Computed values

C2/m NbAs2(20-1) on P-4m2 Si3Ge(210) [diamond structure (310)] by r2SCAN+rVV10 with HSE06 band edges (remark: this method failed a lab check: a barrier's change between two metals on one substrate) -> electron barrier 0.317 eV, hole barrier 0.508 eV